Calculated properties

ordered Mg0.25Cd0.75I2, 2D sheet by DFT (PBEsol) (remark: doubtful: it includes the strain energy of another functional's geometry) → enthalpy of mixing from the two-dimensional end members CdI2 and MgI2 of the same structure type 1.883 meV atom⁻¹